First-principles data

Q: What does DFT (PBEsol) give for BaNi2As2O8 (space group R-3) (on the lattice of BaNi2P2O8)?
A: The average distance from each atom to its closest neighbor is 1.834 Å and the average nearest-neighbor distance at the 4-coordinate As site is 1.714 Å.

Q: What does rev-vdW-DF2 give for Hf2Si6C5Ge3 (space group P3m1, No. 156)?
A: The mean atomic volume is 14.5 Å3/atom.